{"formula": "wurtzite GaN", "sg": "P63mc", "case": "interstitial H next to interstitial N, net spin 1 μB at charge +1 and 0 μB at charge 0", "xc": "HISS", "remark": "such values missed their lab check", "PL FWHM (0 K, electron capture, initial charge +1) [eV]": 0.44, "PL FWHM (0 K, hole capture, initial charge 0) [eV]": 0.52}
{"formula": "diamond cubic silicon", "sg": "Fd-3m, no. 227", "case": "Ga_{Si}–Ga_{Si} complex, overall spin moment 0 μB when the defect charge is 0, 1 μB when it is -1", "xc": "r²SCAN", "remark": "such values missed their lab check", "PL FWHM (0 K, electron capture, initial charge 0) [eV]": 0.17, "PL FWHM (0 K, hole capture, initial charge -1) [eV]": 0.09}